Fe on B's site in TiB2 in P6/mmm was studied in optB86b-vdW on r2SCAN geometries, where its Fe magnetic moment equals 0 Bohr magnetons.